Simulation summary

Crystal, Space group, Case, Method, Calculated smallest direct gap [eV]
C3H6N8O, "P21/c, no. 14", at 2 GPa, rVV10, 2.932